Computed values

Task: estimate the PET-MAD-S 1.6 (machine-learned potential) result for the (111) surface of L12 Pd3Sn in Pm-3m (7.0 Å film).
Answer: γ_surf 1.29 J/m^2

Task: estimate the r²SCAN result for Y₂C electride(112̄0) surface in R3̄m, #166 (10.7 Å thick).
Answer: γ_surf 1.39 J/m^2

Task: estimate the SevenNet-l3i5 (machine-learned potential) result for tetragonal RuNiSi₄(101) surface in P4/mmm, #123 (12.8 Å thick).
Answer: γ_surf 1.06 J/m^2

Task: estimate the PET-MAD-S 1.6 (machine-learned potential) result for the (110) surface of Pb2SeTe in P4mm (6.3 Å film).
Answer: γ_surf 0.14 J/m^2

Q: What does PBE give for the (100) surface of WMoGe2Si2 in Cmmm (4.7 Å film)?
A: The γ_surf is 1.75 J/m^2.

Q: What does rev-vdW-DF2 give for L10 NiPt(110) surface (17.1 Å thick) (remark: doubtful: it includes the strain energy of another functional's geometry)?
A: The γ_surf is 2.40 J/m^2.

Task: estimate the PBEsol result for the (001) surface of FeSi-type RuSi in P213 (7.0 Å film).
Answer: γ_surf 2.44 J/m^2

Q: What does PBE give for orthorhombic Hf₃Co₂Ge₃(001) surface in Cmcm, #63 (19.7 Å thick) (remark: doubtful: it includes the strain energy of another functional's geometry)?
A: The γ_surf is 1.58 J/m^2.

Q: What does PBEsol give for hexagonal PdNi(112̄0) surface in P6̄m2, #187 (5.3 Å thick)?
A: The γ_surf is 1.99 J/m^2.

Task: estimate the PBE result for the (10-10) surface of CdS in P63mc (10.9 Å film).
Answer: γ_surf 0.41 J/m^2

Q: What does PBE give for tetragonal ordered PbS₀.₅Se₀.₅(110) surface in P4/mmm, #123 (12.0 Å thick) (remark: doubtful: it includes the strain energy of another functional's geometry)?
A: The γ_surf is 0.16 J/m^2.

Task: estimate the PET-OMat-S (machine-learned potential) result for the (010) surface of Sc3In2GaN6 in C2/m (4.8 Å film).
Answer: γ_surf 1.94 J/m^2

Q: What does LDA give for the (11-20) surface of GaAlNAs in P3m1 (3.6 Å film) (remark: doubtful: it includes the strain energy of another functional's geometry)?
A: The γ_surf is 0.37 J/m^2.

In experiments on Au (Fm-3m), the mean surface energy is 1.37 J/m².
Q: What does PBE+D3(BJ) give for body-centered cubic Au(110) surface (4.6 Å thick) (remark: doubtful: it includes the strain energy of another functional's geometry)?
A: The γ_surf is 1.35 J/m^2.

Q: What does PET-OMat-S (machine-learned potential) give for orthorhombic Ge₂N₂O(110) surface in Cmc2₁, #36 (14.8 Å thick)?
A: The γ_surf is 1.31 J/m^2.

Q: What does PBE give for trigonal TiMoN₂(101̄0) surface in P3̄m1, #164 (7.3 Å thick) (remark: doubtful: it includes the strain energy of another functional's geometry)?
A: The γ_surf is 2.01 J/m^2.

Measurements on SiO2 (amorphous) find a mean surface energy of 0.27 J/m² (surface enthalpy).
Task: estimate the CHGNet 0.3.0 (machine-learned potential) result for tetragonal SiO₂(110) surface in I4̄, #82 (12.5 Å thick).
Answer: γ_surf 1.58 J/m^2

Q: What does r²SCAN give for cubic Ru(111) surface in Fm3̄m, #225 (13.2 Å thick) (remark: doubtful: it includes the strain energy of another functional's geometry)?
A: The γ_surf is 2.48 J/m^2.

Task: estimate the PBE+D3(BJ) result for the (0001) surface of beta-Sn3N4 in P63/m (8.7 Å film) (remark: doubtful: it includes the strain energy of another functional's geometry).
Answer: γ_surf 1.66 J/m^2

Task: estimate the LAK result for trigonal CaMgTe₂(112̄0) surface in P3m1, #156 (4.7 Å thick) (remark: doubtful: it includes the strain energy of another functional's geometry).
Answer: γ_surf 0.22 J/m^2

Q: What does PBEsol give for the (11-20) surface of InTiAs2 in P3m1 (4.2 Å film) (remark: doubtful: it includes the strain energy of another functional's geometry)?
A: The γ_surf is 0.47 J/m^2.

Q: What does PET-OMAD-S (machine-learned potential) give for orthorhombic Sc₂GaN₃(010) surface in Immm, #71 (9.0 Å thick)?
A: The γ_surf is 1.03 J/m^2.

In experiments on TiO2 (rutile, P42/mnm), the mean surface energy is 2.2 J/m² (surface enthalpy).
Q: What does SevenNet-l3i5 (machine-learned potential) give for rutile TiO₂(110) surface in P4₂/mnm, #136 (12.9 Å thick)?
A: The γ_surf is 0.35 J/m^2.

Task: estimate the PET-OMAD-S (machine-learned potential) result for orthorhombic Mg₃NP(100) surface in Pnma, #62 (8.9 Å thick).
Answer: γ_surf 1.12 J/m^2

Task: estimate the PBE result for trigonal MgCdZnO₃(112̄0) surface in P3m1, #156 (8.4 Å thick).
Answer: γ_surf 0.80 J/m^2

Task: estimate the PW91 result for trigonal Sn₂GeSeTe₂(112̄0) surface in P3m1, #156 (8.5 Å thick) (remark: doubtful: it includes the strain energy of another functional's geometry).
Answer: γ_surf 0.21 J/m^2

Task: estimate the SevenNet-0 (machine-learned potential) result for orthorhombic PtNiSi₂(110) surface in Pmc2₁, #26 (8.8 Å thick).
Answer: γ_surf 0.85 J/m^2

Task: estimate the PBEsol result for rock salt LaAs(001) surface (6.2 Å thick) (remark: doubtful: it includes the strain energy of another functional's geometry).
Answer: γ_surf 0.65 J/m^2

Task: estimate the PBE result for the (100) surface of Co3PdGe4 in C2/m (5.8 Å film).
Answer: γ_surf 1.74 J/m^2

Task: estimate the PBE result for the (001) surface of VO2(B) in C2/m (6.2 Å film).
Answer: γ_surf 0.41 J/m^2

Q: What does LDA give for L10 NiFe(110) surface in P4/mmm, #123 (7.0 Å thick) (remark: doubtful: it includes the strain energy of another functional's geometry)?
A: The γ_surf is 3.28 J/m^2.

Task: estimate the PET-OMat-S (machine-learned potential) result for rhombohedral CoAl(101̄0) surface in R3̄m, #166 (6.2 Å thick).
Answer: γ_surf 1.52 J/m^2